{"compound": "CCHCHC adsorbed on the Ir(211) surface", "method": "rev-vdW-DF2", "shortest bond from adsorbate C to surface Ir [Å]": 2.00, "longest C-C bond length within the adsorbate [Å]": 1.49, "C-H bond length within the adsorbate [Å]": 1.09}